Q: What does PBEsol give for an As-on-Al substitution (As_Al) in gahnite (zinc aluminate) (1 out of 16)?
A: The substitution energy is 6.47 eV.

Q: What does AM05 give for a K-on-Na substitution (K_Na) in cubic NaBi₂ (space group #227) (K doping level: 12.5%) (remark: doubtful)?
A: The density of states within about 0.4 eV of the Fermi level is 0.292 states/eV per atom.

Q: What does SCAN+rVV10 give for a Te-on-Cl substitution (Te_Cl) in tetragonal Cs₂NbClI₅ (space group #107) (1 out of 4) (remark: doubtful: it includes the strain energy of another functional's geometry)?
A: The substitution energy is 1.75 eV.

Q: What does PBEsol give for a neutral Fe interstitial (Feᵢ) in triclinic silica (space group #1) (in the oxygen-rich limit, using a cell of 48 atoms)?
A: The defect formation energy is 5.41 eV.

Q: What does PBEsol give for the (10-11) surface of Pu2O2S (space group P-3m1) (8.8 Å film) (remark: doubtful)?
A: The work function is 2.41 eV.

Task: estimate the HSE03 result for the (001) surface of tetragonal TiV₃ (space group #129) (slab thickness = 12.5 Å).
Answer: calculated band gap 0.00 eV

Q: What does HSE06 give for rhombohedral Ti₂Ru₄PtAl₃ (space group #160)?
A: The density of states within about 0.2 eV of the Fermi level is 0.270 states/eV per atom.

Q: What does r2SCAN give for a 2D slab of rhombohedral TaBSe (space group #166) (layer number N = 1)?
A: The density of states within about 0.2 eV of the Fermi level is 0.181 states/eV per atom.

Q: What does PBEsol give for the (101̄1) surface of rhombohedral HfTi₆Sn₄ (space group #166) (slab thickness = 4.8 Å)?
A: The density of states within about 0.2 eV of the Fermi level is 0.943 states/eV per atom.

Q: What does HISS give for orthorhombic Ti₄Cu₃Ag₃ (space group #38) (remark: not the ground state)?
A: The density of states within about 0.4 eV of the Fermi level is 0.373 states/eV per atom, the spin polarisation near the Fermi level is -3.19 % and the largest spin moment on one atom is 1.263 μB.

Task: estimate the PBEsol result for the (110) surface of tetragonal Hf₂TaIr (space group #123) (slab thickness = 4.6 Å).
Answer: density of states within about 0.2 eV of the Fermi level 0.870 states/eV per atom

Q: What does HISS give for HfTi4NbN6 (space group P4mm)?
A: The density of states within about 0.4 eV of the Fermi level is 0.314 states/eV per atom.

Q: What does N12 give for SrCaAl2O5 (space group Cm) (remark: doubtful)?
A: The hole mass (harmonic mean over directions) is 1.421 m_e.

Q: What does r2SCAN give for the (112̄0) surface of rhombohedral Co₂Cu₃Al₂ (space group #160) (slab thickness = 3.9 Å)?
A: The net moment is 0.57 μB/atom.

Q: What does r2SCAN+D3(BJ)-ATM+SOC give for a neutral vacant Pt site (Va_Pt) (next to 4 Se and 2 Te) in monoclinic Pt₅S₂Se₆Te₂ (space group #8) (30-atom host supercell)?
A: The density of states within about 0.4 eV of the Fermi level is 0.289 states/eV per atom.

In experiments on undoped Ca2SnO4 (Pbam), the band gap is 5.05 eV.
Q: What does r2SCAN+D3(BJ) give for a Sc-on-Sn substitution (Sc_Sn) in orthorhombic calcium orthostannate (space group #55) (1 out of 4)?
A: The calculated widest gap near the Fermi level is 3.476 eV and the calculated gap between filled and empty levels is 0.031 eV.

Q: What does PBEsol+DMFT give for the (010) surface of orthorhombic V₄NiGa (space group #65) (slab thickness = 6.2 Å)?
A: The calculated band gap is 0.00 eV.

Task: estimate the r2SCAN result for a neutral S-on-Se antisite defect (S_Se) in orthorhombic TiMo₃S₆Se₂ (space group #25) (24-atom simulation cell, with respect to the elemental phases) (remark: doubtful: it includes the strain energy of another functional's geometry).
Answer: defect formation energy -0.40 eV

Q: What does EV93 give for a sheet of BSe (space group P-3m1) (3 layers)?
A: The hole mass (harmonic mean over directions) is 4.773 m_e.

Q: What does LDA give for a H-on-O substitution (H_O) (site 1 of 3) in θ-alumina (space group #12) (H doping level: 2.78%)?
A: The net spin moment of the cell is 1 μB and the largest spin moment on one atom is 0.678 μB.

Task: estimate the PBEsol result for the (010) surface of Hf2ZrRhAu2Al3 (space group Amm2) (5.8 Å film).
Answer: calculated band gap 0.00 eV

Q: What does r2SCAN give for the (112̄0) surface of trigonal SrRh₂O₆ (space group #162) (slab thickness = 7.8 Å)?
A: The net moment is 0.15 μB/atom.

Q: What does r2SCAN give for monoclinic Cu₈TiPt₂ (space group #8)?
A: The volume is 12.7 Å³/atom.

Task: estimate the HSEsol result for the (112̄0) surface of hexagonal CsRbLa₂O₄ (space group #187) (slab thickness = 5.6 Å).
Answer: ionization energy 3.11 eV